Computed values

We ran HSE06 on InO (space group Pbca) and found that its calculated lowest direct bandgap is 1.67 eV and its crystal density is 5.47 g/cm^3. When Al₂C (space group P6₃/mmc) is calculated with HSE06, the calculated Eg is 0.38 eV. We ran r2SCAN on Sc₃SiC (space group P4/mbm) and found that its bulk modulus B is 114 GPa. When Zn3BeSe4 (space group I-42m) is calculated with r2SCAN, the optical dielectric constant calculated with r2SCAN is 6.18.